DFT results

According to revPBE+D3, Ga₂SeTe₂ [No. 166] has an electronic density of states near the Fermi level (within about 0.2 eV) of 0.373 states/eV per atom.
According to DFT (PBE), CuHgO2 [P3m1] has an electronic density of states near the Fermi level (within about 0.2 eV) of 0.759 states/eV per atom and a mean Fermi velocity ⟨vF⟩ of 1.984 10⁵ m/s.